Relaxed structures from a DFT study of Ag on Ta's site at the 1/2⟨111⟩ 71° mixed dislocation in Ta (Im-3m)

They can include metastable forms and reference structures, such as a clean host or a free molecule. Learned potentials proposed many of the starting structures, and made any amorphous part.

The defect in the dipole's cell (AgTa413), relaxed in PBEsol with the first 231 atoms held:
414
Lattice="30.8487 0 -0.4737 1.2608 27.9065 0.4453 0 0 8.5265" pbc="T T T"
Ta 14.874 15.332 0.028
Ta 7.152 10.682 0.148
Ta 10.999 13.112 0.087
Ta 7.092 15.407 0.147
Ta 19.155 22.257 0.098
Ta 10.897 8.396 0.165
Ta 3.28 12.8 0.208
Ta 23.549 24.294 0.231
Ta 4.018 3.467 0.433
Ta 8.194 5.916 0.442
Ta 27.9 21.998 0.473
Ta 8.321 1.388 0.553
Ta 12.544 3.618 0.685
Ta 25.194 19.517 0.75
Ta 13.573 13.009 0.996
Ta 13.613 17.757 0.997
Ta 17.624 19.985 0.979
Ta 9.647 20.142 1.04
Ta 5.534 22.376 1.026
Ta 13.698 22.417 1.038
Ta 1.227 24.447 0.955
Ta 9.606 24.735 1.019
Ta 5.402 26.893 0.951
Ta 6.077 8.172 1.098
Ta 9.707 10.812 1.052
Ta 5.829 12.969 1.112
Ta 9.69 15.467 1.05
Ta 5.74 17.719 1.105
Ta 21.946 22.139 1.067
Ta 17.883 24.565 1.094
Ta 13.751 26.983 1.077
Ta 1.963 15.114 1.179
Ta 1.703 19.909 1.154
Ta 26.382 24.253 1.28
Ta 2.677 1.157 1.415
Ta 6.875 3.611 1.431
Ta 30.835 22.162 1.491
Ta 11.108 1.388 1.567
Ta 11.217 5.923 1.664
Ta 31.465 17.425 1.678
Ta 27.564 19.526 1.82
Ta 8.526 8.387 1.937
Ta 16.213 17.662 1.913
Ta 20.225 19.872 1.871
Ta 4.061 24.584 1.924
Ta 8.203 26.988 1.936
Ta 12.26 10.707 1.957
Ta 8.401 13.1 2.016
Ta 12.291 15.434 1.957
Ta 8.356 17.796 2.011
Ta 4.319 20.026 2.043
Ta 12.322 20.127 1.968
Ta 16.417 22.349 1.992
Ta 8.263 22.433 1.974
Ta 12.353 24.729 1.994
Ta 4.626 10.489 2.079
Ta 4.515 15.278 2.082
Ta 24.877 21.99 2.094
Ta 20.705 24.43 2.068
Ta 16.543 26.885 2.065
Ta 5.258 5.752 2.266
Ta 29.218 24.302 2.327
Ta 5.515 1.293 2.397
Ta 9.711 3.66 2.478
Ta 13.907 1.295 2.568
Ta 22.75 19.713 2.738
Ta 30.013 19.743 2.659
Ta 2.568 26.757 2.815
Ta 10.998 13.112 2.929
Ta 14.874 15.332 2.871
Ta 10.988 17.809 2.925
Ta 14.983 20.069 2.899
Ta 2.786 22.284 2.927
Ta 19.155 22.257 2.94
Ta 10.982 22.448 2.926
Ta 6.848 24.683 2.892
Ta 10.978 27.022 2.926
Ta 10.897 8.396 3.007
Ta 7.152 10.682 2.99
Ta 7.092 15.407 2.989
Ta 3.157 17.596 3.046
Ta 6.974 20.103 2.959
Ta 15.106 24.668 2.965
Ta 3.28 12.8 3.051
Ta 23.549 24.294 3.073
Ta 4.018 3.467 3.275
Ta 8.194 5.916 3.284
Ta 27.9 21.998 3.315
Ta 8.321 1.388 3.396
Ta 12.544 3.618 3.527
Ta 25.193 19.517 3.592
Ta 13.573 13.009 3.838
Ta 13.613 17.757 3.839
Ta 17.624 19.985 3.821
Ta 1.227 24.447 3.798
Ta 5.402 26.893 3.793
Ta 6.078 8.172 3.94
Ta 9.707 10.812 3.894
Ta 9.69 15.466 3.893
Ta 5.74 17.719 3.947
Ta 9.647 20.142 3.882
Ta 21.946 22.139 3.909
Ta 5.534 22.376 3.869
Ta 13.698 22.417 3.88
Ta 17.883 24.565 3.937
Ta 9.606 24.735 3.861
Ta 13.751 26.983 3.919
Ta 5.829 12.969 3.954
Ta 1.963 15.114 4.021
Ta 1.703 19.909 3.996
Ta 26.382 24.253 4.122
Ta 2.677 1.157 4.257
Ta 6.875 3.611 4.273
Ta 30.835 22.162 4.333
Ta 11.108 1.388 4.409
Ta 11.216 5.923 4.506
Ta 31.465 17.425 4.52
Ta 27.564 19.526 4.662
Ta 20.225 19.872 4.714
Ta 8.527 8.387 4.779
Ta 12.26 10.707 4.799
Ta 12.291 15.434 4.799
Ta 16.213 17.662 4.755
Ta 12.322 20.127 4.81
Ta 16.417 22.349 4.834
Ta 8.263 22.433 4.816
Ta 4.061 24.584 4.767
Ta 12.353 24.729 4.836
Ta 8.203 26.988 4.778
Ta 4.626 10.489 4.921
Ta 8.401 13.1 4.858
Ta 4.515 15.278 4.924
Ta 8.356 17.796 4.853
Ta 4.319 20.026 4.885
Ta 24.877 21.99 4.937
Ta 20.705 24.43 4.911
Ta 16.543 26.885 4.907
Ta 5.258 5.752 5.108
Ta 5.515 1.293 5.239
Ta 29.218 24.302 5.169
Ta 9.711 3.66 5.32
Ta 13.907 1.295 5.41
Ta 30.013 19.743 5.501
Ta 22.75 19.713 5.581
Ta 14.874 15.332 5.713
Ta 14.984 20.069 5.741
Ta 6.848 24.683 5.734
Ta 2.568 26.757 5.657
Ta 10.897 8.396 5.849
Ta 7.152 10.682 5.833
Ta 10.999 13.113 5.771
Ta 7.092 15.407 5.831
Ta 10.988 17.809 5.767
Ta 6.974 20.103 5.801
Ta 2.786 22.284 5.769
Ta 19.155 22.257 5.782
Ta 10.982 22.448 5.768
Ta 15.106 24.668 5.807
Ta 10.978 27.022 5.768
Ta 3.28 12.8 5.893
Ta 3.157 17.596 5.889
Ta 23.549 24.295 5.915
Ta 4.018 3.467 6.117
Ta 8.194 5.916 6.127
Ta 8.321 1.388 6.238
Ta 27.899 21.998 6.158
Ta 12.544 3.618 6.369
Ta 25.194 19.517 6.434
Ta 1.227 24.447 6.64
Ta 5.402 26.893 6.635
Ta 9.707 10.812 6.736
Ta 13.573 13.009 6.68
Ta 9.69 15.467 6.735
Ta 13.613 17.757 6.681
Ta 17.624 19.985 6.663
Ta 9.647 20.142 6.724
Ta 5.534 22.376 6.711
Ta 13.698 22.417 6.722
Ta 9.606 24.735 6.703
Ta 6.077 8.172 6.782
Ta 5.829 12.969 6.796
Ta 5.74 17.719 6.789
Ta 1.703 19.909 6.838
Ta 21.946 22.139 6.751
Ta 17.883 24.565 6.779
Ta 13.751 26.983 6.761
Ta 1.963 15.114 6.864
Ta 26.382 24.253 6.964
Ta 2.677 1.157 7.099
Ta 6.875 3.611 7.115
Ta 30.835 22.162 7.175
Ta 11.108 1.388 7.251
Ta 11.217 5.923 7.347
Ta 31.465 17.425 7.362
Ta 27.564 19.526 7.504
Ta 8.527 8.387 7.621
Ta 12.26 10.707 7.641
Ta 12.291 15.434 7.642
Ta 16.213 17.662 7.598
Ta 20.225 19.872 7.555
Ta 4.061 24.584 7.609
Ta 8.203 26.988 7.62
Ta 8.401 13.1 7.7
Ta 8.356 17.796 7.695
Ta 4.319 20.026 7.727
Ta 12.322 20.127 7.653
Ta 16.417 22.349 7.676
Ta 8.263 22.433 7.659
Ta 12.353 24.729 7.678
Ta 16.543 26.885 7.75
Ta 4.626 10.49 7.763
Ta 4.515 15.278 7.767
Ta 24.877 21.99 7.778
Ta 20.705 24.43 7.752
Ta 5.258 5.752 7.95
Ta 29.218 24.303 8.01
Ta 5.515 1.293 8.081
Ta 9.712 3.66 8.162
Ta 13.907 1.295 8.252
Ta 30.014 19.743 8.343
Ta 22.751 19.713 8.422
Ta 2.568 26.757 8.5
Ta 10.988 17.809 8.61
Ta 6.974 20.103 8.643
Ta 14.983 20.069 8.584
Ta 2.786 22.284 8.612
Ta 10.982 22.448 8.611
Ta 6.848 24.683 8.577
Ta 15.106 24.668 8.65
Ta 10.978 27.022 8.611
Ta 3.157 17.596 8.731
Ta 22.346 0.931 -0.162
Ta 18.213 3.35 -0.178
Ta 30.351 10.194 -0.191
Ta 30.264 14.943 -0.199
Ta 26.488 3.172 -0.1
Ta 22.402 5.507 -0.121
Ta 30.553 5.537 -0.114
Ta 26.435 7.775 -0.127
Ta 18.462 7.927 -0.058
Ta 22.484 10.149 -0.08
Ta 26.405 12.453 -0.132
Ta 22.52 14.899 -0.083
Ta 30.691 1.021 -0.037
Ta 14.78 10.531 0.032
Ta 18.661 12.705 -0.026
Ta 3.541 8.004 0.233
Ta 19.362 26.75 0.204
Ta 27.772 26.524 0.36
Ta 16.731 1.161 0.711
Ta 25.111 0.894 0.831
Ta 20.985 3.238 0.787
Ta 25.106 5.476 0.826
Ta 16.944 5.655 0.819
Ta 29.125 7.81 0.791
Ta 25.101 10.098 0.826
Ta 28.998 12.5 0.766
Ta 25.092 14.797 0.828
Ta 28.941 17.23 0.766
Ta 29.241 3.234 0.863
Ta 21.121 7.846 0.857
Ta 17.314 10.372 0.936
Ta 21.216 12.585 0.881
Ta 17.431 15.198 0.941
Ta 21.31 17.379 0.882
Ta 13.339 8.197 1.018
Ta 2.088 10.318 1.183
Ta 22.186 26.616 1.19
Ta 2.458 5.629 1.302
Ta 30.579 26.62 1.361
Ta 19.553 1.029 1.692
Ta 15.391 3.482 1.69
Ta 27.73 10.113 1.748
Ta 27.691 14.81 1.74
Ta 27.889 0.926 1.819
Ta 23.741 3.195 1.768
Ta 27.818 5.484 1.786
Ta 19.684 5.572 1.771
Ta 23.772 7.789 1.763
Ta 19.89 10.243 1.85
Ta 23.805 12.469 1.804
Ta 19.972 15.05 1.85
Ta 23.832 17.203 1.798
Ta 15.866 8.039 1.883
Ta 16.119 12.859 1.907
Ta 0.727 12.634 2.147
Ta 0.925 7.888 2.187
Ta 24.985 26.525 2.19
Ta 1.182 3.33 2.305
Ta 30.264 14.945 2.645
Ta 22.344 0.931 2.68
Ta 26.49 3.171 2.734
Ta 18.214 3.349 2.664
Ta 22.395 5.491 2.715
Ta 30.555 5.538 2.729
Ta 14.148 5.772 2.691
Ta 26.456 7.776 2.711
Ta 30.352 10.192 2.651
Ta 26.408 12.455 2.701
Ta 26.386 17.101 2.705
Ta 30.691 1.02 2.805
Ta 18.459 7.93 2.776
Ta 22.476 10.162 2.755
Ta 18.66 12.71 2.817
Ta 22.518 14.9 2.76
Ta 18.781 17.537 2.821
Ta 14.78 10.531 2.874
Ta 19.364 26.753 3.047
Ta 3.539 8.004 3.076
Ta 27.773 26.525 3.204
Ta 16.732 1.162 3.553
Ta 20.998 3.256 3.639
Ta 29.106 7.81 3.643
Ta 29.003 12.503 3.61
Ta 28.94 17.231 3.607
Ta 25.112 0.89 3.674
Ta 29.244 3.232 3.706
Ta 25.133 5.437 3.654
Ta 16.943 5.654 3.662
Ta 21.072 7.847 3.684
Ta 25.121 10.138 3.652
Ta 21.222 12.571 3.73
Ta 25.093 14.799 3.669
Ta 21.311 17.379 3.725
Ta 17.309 10.373 3.779
Ta 17.433 15.198 3.783
Ta 13.34 8.197 3.859
Ta 2.086 10.319 4.025
Ta 22.187 26.618 4.032
Ta 2.457 5.629 4.145
Ta 30.578 26.621 4.202
Ta 19.553 1.028 4.531
Ta 15.39 3.482 4.532
Ta 23.74 3.198 4.605
Ta 27.822 5.484 4.623
Ta 19.687 5.569 4.609
Ag 23.775 7.792 4.632
Ta 27.727 10.113 4.586
Ta 23.802 12.474 4.64
Ta 27.69 14.81 4.585
Ta 23.832 17.204 4.641
Ta 27.888 0.928 4.666
Ta 15.868 8.039 4.731
Ta 19.888 10.245 4.685
Ta 16.118 12.861 4.749
Ta 19.975 15.045 4.689
Ta 0.923 7.887 5.026
Ta 0.728 12.636 4.99
Ta 24.985 26.526 5.032
Ta 1.183 3.33 5.147
Ta 22.346 0.927 5.522
Ta 18.213 3.349 5.505
Ta 14.15 5.772 5.533
Ta 30.353 10.195 5.492
Ta 26.398 12.438 5.544
Ta 30.263 14.943 5.486
Ta 26.384 17.101 5.546
Ta 30.691 1.022 5.647
Ta 26.477 3.19 5.576
Ta 22.374 5.466 5.579
Ta 30.555 5.535 5.569
Ta 26.488 7.774 5.573
Ta 18.482 7.928 5.616
Ta 22.465 10.189 5.618
Ta 22.521 14.9 5.601
Ta 14.782 10.532 5.717
Ta 18.657 12.708 5.657
Ta 18.781 17.538 5.664
Ta 3.541 8.004 5.918
Ta 19.362 26.751 5.89
Ta 27.772 26.526 6.045
Ta 16.732 1.161 6.395
Ta 28.939 17.229 6.45
Ta 25.114 0.893 6.515
Ta 20.985 3.236 6.481
Ta 29.242 3.232 6.547
Ta 25.113 5.46 6.517
Ta 16.942 5.656 6.502
Ta 21.102 7.848 6.546
Ta 29.128 7.812 6.484
Ta 25.108 10.111 6.516
Ta 28.999 12.504 6.45
Ta 25.094 14.799 6.511
Ta 17.312 10.37 6.62
Ta 21.213 12.588 6.573
Ta 17.431 15.199 6.624
Ta 21.309 17.378 6.566
Ta 13.342 8.198 6.702
Ta 2.087 10.318 6.867
Ta 22.185 26.617 6.874
Ta 2.459 5.63 6.986
Ta 30.577 26.623 7.044
Ta 19.552 1.027 7.378
Ta 23.738 3.195 7.441
Ta 15.391 3.482 7.374
Ta 19.688 5.567 7.446
Ta 27.726 10.113 7.423
Ta 27.691 14.813 7.424
Ta 27.889 0.927 7.505
Ta 27.821 5.487 7.461
Ta 23.772 7.789 7.497
Ta 19.885 10.244 7.524
Ta 23.8 12.471 7.479
Ta 19.974 15.044 7.534
Ta 23.831 17.203 7.484
Ta 15.868 8.04 7.57
Ta 16.12 12.86 7.593
Ta 0.727 12.634 7.832
Ta 0.923 7.887 7.873
Ta 24.985 26.525 7.874
Ta 1.182 3.331 7.99
Ta 14.148 5.772 8.375
Ta 26.386 17.1 8.389
Ta 18.78 17.538 8.505

The defect in the perfect supercell (AgTa215), relaxed in PBEsol with the first 36 atoms held:
216
Lattice="21.4369 0 -0.9474 12.0583 20.8855 0 0 0 8.5265" pbc="T T T"
Ta 8.039 9.283 0
Ta 12.058 11.603 0
Ta 24.117 13.924 0
Ta 20.097 16.244 0
Ta 10.719 9.283 0.947
Ta 6.699 11.603 0.947
Ta 18.757 13.924 0.947
Ta 22.777 16.244 0.947
Ta 9.379 6.962 1.895
Ta 9.379 11.603 1.895
Ta 21.437 13.924 1.895
Ta 21.437 18.565 1.895
Ta 8.039 9.283 2.842
Ta 12.058 11.603 2.842
Ta 24.117 13.924 2.842
Ta 20.097 16.244 2.842
Ta 10.719 9.283 3.79
Ta 6.699 11.603 3.79
Ta 18.757 13.924 3.79
Ta 22.777 16.244 3.79
Ta 9.379 6.962 4.737
Ta 9.379 11.603 4.737
Ta 21.437 13.924 4.737
Ta 21.437 18.565 4.737
Ta 8.039 9.283 5.684
Ta 12.058 11.603 5.684
Ta 24.117 13.924 5.684
Ta 20.097 16.244 5.684
Ta 10.719 9.283 6.632
Ta 6.699 11.603 6.632
Ta 18.757 13.924 6.632
Ta 22.777 16.244 6.632
Ta 9.379 6.962 7.579
Ta 9.379 11.603 7.579
Ta 21.437 13.924 7.579
Ta 21.437 18.565 7.579
Ta 8.039 0 0
Ta 16.084 0.005 0
Ta 4.007 2.32 0.001
Ta 12.062 2.321 0.004
Ag 20.097 2.32 0
Ta 8.039 4.642 0
Ta 16.084 4.637 -0.001
Ta 24.11 4.637 0
Ta 4.021 6.96 0
Ta 12.058 6.963 0.001
Ta 20.098 6.951 0
Ta 16.08 9.282 -0.003
Ta 24.116 9.281 0.002
Ta 20.098 11.601 -0.001
Ta 8.039 13.924 0.001
Ta 16.078 13.923 -0.002
Ta 12.056 16.245 0.001
Ta 28.137 16.246 -0.003
Ta 16.079 18.567 0
Ta 24.118 18.565 0.001
Ta 32.155 18.577 0
Ta 2.674 0.004 0.947
Ta 10.719 0 0.947
Ta 6.696 2.321 0.943
Ta 14.751 2.321 0.946
Ta 10.719 4.641 0.948
Ta 6.698 6.963 0.947
Ta 14.737 6.96 0.947
Ta 22.771 6.951 0.945
Ta 18.759 9.282 0.946
Ta 14.738 11.604 0.949
Ta 22.777 11.603 0.947
Ta 10.717 13.927 0.948
Ta 26.795 13.922 0.949
Ta 18.758 18.564 0.947
Ta 26.795 18.567 0.947
Ta 18.736 4.674 0.965
Ta 14.736 16.245 0.95
Ta 30.79 20.851 0.97
Ta 13.4 0.001 1.895
Ta 1.381 2.318 1.911
Ta 9.38 2.32 1.895
Ta 17.409 2.32 1.902
Ta 5.358 4.643 1.894
Ta 13.399 4.641 1.895
Ta 21.44 4.646 1.893
Ta 17.416 6.968 1.897
Ta 5.359 9.282 1.895
Ta 13.398 9.284 1.893
Ta 21.437 9.28 1.893
Ta 17.416 11.604 1.894
Ta 25.456 11.602 1.895
Ta 13.396 13.924 1.895
Ta 9.38 16.245 1.895
Ta 17.417 16.246 1.895
Ta 25.457 16.243 1.893
Ta 13.392 18.576 1.891
Ta 29.472 18.558 1.898
Ta 17.418 20.883 1.893
Ta 8.04 0 2.841
Ta 16.086 0.003 2.838
Ta 4.027 2.32 2.842
Ta 12.058 2.321 2.843
Ta 8.04 4.641 2.842
Ta 16.086 4.637 2.838
Ta 24.108 4.636 2.837
Ta 4.017 6.961 2.841
Ta 12.06 6.963 2.843
Ta 20.097 6.951 2.837
Ta 16.079 9.28 2.843
Ta 24.116 9.282 2.842
Ta 20.097 11.602 2.842
Ta 8.037 13.922 2.841
Ta 16.076 13.926 2.841
Ta 12.057 16.248 2.842
Ta 28.137 16.247 2.844
Ta 16.076 18.566 2.841
Ta 24.118 18.564 2.842
Ta 32.153 18.576 2.839
Ta 12.06 20.876 2.846
Ta 20.099 2.32 2.869
Ta 2.671 0.005 3.784
Ta 10.717 0 3.789
Ta 18.76 0.009 3.793
Ta 6.697 2.321 3.791
Ta 14.73 2.319 3.797
Ta 22.768 2.319 3.791
Ta 10.717 4.642 3.789
Ta 18.763 4.633 3.793
Ta 6.698 6.962 3.79
Ta 14.739 6.958 3.791
Ta 22.781 6.969 3.795
Ta 18.761 9.28 3.788
Ta 14.737 11.605 3.79
Ta 22.777 11.604 3.789
Ta 10.717 13.926 3.789
Ta 26.797 13.925 3.788
Ta 14.738 16.245 3.79
Ta 18.756 18.565 3.79
Ta 26.797 18.569 3.792
Ta 5.355 -0.001 4.737
Ta 13.403 0 4.738
Ta 21.431 0.008 4.733
Ta 9.379 2.321 4.737
Ta 17.427 2.322 4.735
Ta 5.355 4.642 4.736
Ta 13.402 4.642 4.737
Ta 21.434 4.632 4.732
Ta 17.415 6.97 4.73
Ta 5.36 9.283 4.737
Ta 13.397 9.283 4.737
Ta 21.436 9.279 4.735
Ta 17.419 11.601 4.736
Ta 25.456 11.602 4.738
Ta 13.397 13.925 4.737
Ta 9.38 16.248 4.738
Ta 17.419 16.244 4.736
Ta 25.456 16.244 4.737
Ta 13.401 18.558 4.744
Ta 29.471 18.557 4.731
Ta 8.041 -0.001 5.685
Ta 16.087 0.006 5.689
Ta 4.027 2.322 5.677
Ta 12.061 2.321 5.683
Ta 20.095 2.321 5.657
Ta 8.04 4.642 5.685
Ta 16.087 4.636 5.689
Ta 24.108 4.638 5.689
Ta 4.019 6.958 5.682
Ta 12.06 6.962 5.684
Ta 20.1 6.951 5.687
Ta 16.078 9.281 5.684
Ta 24.115 9.28 5.683
Ta 20.099 11.601 5.685
Ta 8.039 13.923 5.684
Ta 16.078 13.922 5.684
Ta 12.055 16.247 5.686
Ta 28.137 16.245 5.684
Ta 16.077 18.569 5.683
Ta 24.117 18.565 5.684
Ta 32.156 18.576 5.689
Ta 2.672 0.005 6.635
Ta 10.718 0.001 6.632
Ta 6.699 2.32 6.631
Ta 14.731 2.322 6.631
Ta 10.718 4.641 6.632
Ta 18.756 4.65 6.627
Ta 6.698 6.962 6.632
Ta 14.74 6.961 6.633
Ta 22.781 6.969 6.628
Ta 18.759 9.279 6.631
Ta 14.739 11.601 6.632
Ta 22.779 11.605 6.632
Ta 10.719 13.925 6.632
Ta 26.797 13.925 6.632
Ta 14.736 16.247 6.631
Ta 18.756 18.564 6.631
Ta 26.799 18.566 6.632
Ta 30.813 20.881 6.633
Ta 5.359 0 7.579
Ta 13.399 -0.001 7.58
Ta 1.349 2.322 7.571
Ta 9.378 2.321 7.579
Ta 17.376 2.323 7.562
Ta 5.358 4.641 7.579
Ta 13.398 4.644 7.58
Ta 21.463 4.675 7.556
Ta 17.424 6.951 7.583
Ta 5.359 9.284 7.58
Ta 13.399 9.281 7.579
Ta 21.436 9.282 7.578
Ta 17.419 11.603 7.579
Ta 25.458 11.605 7.578
Ta 13.399 13.923 7.58
Ta 9.378 16.247 7.58
Ta 17.418 16.243 7.58
Ta 25.457 16.245 7.579
Ta 13.4 18.559 7.576
Ta 29.481 18.576 7.582
Ta 12.08 20.852 8.508
